Calculated properties

PBEsol gives Mn migration along the fcc Cu Σ11 (113)[1-10] symmetric tilt GB (remark: the same calculation in r2SCAN missed its lab check) a total activation energy for diffusion along [1-10] of 1.44 eV, a total activation energy for diffusion along [33-2] of 1.94 eV, an activation energy in the easiest direction minus the bulk value of -0.59 eV and a ΔQ + E_seg for the direction of lowest activation energy, with ΔQ = Q_gb − Q_bulk of -0.66 eV.